DFT results

Q: What does r²SCAN+rVV10 and r²SCAN give for SnMgAsP in I2_12_12_1?
A: The max. longitudinal piezo coefficient e is 0.12 C/m2, the maximum d33 over all directions is 1.7 pC/N, the maximum shear piezoelectric response d_shear is 3.0 pC/N, the absolute hydrostatic piezoelectric constant dh is 0.0 pC/N, the maximum longitudinal piezoelectric voltage coefficient g33* is 16.9 mV m/N and the largest electromechanical coupling k_t² is 0.1 %.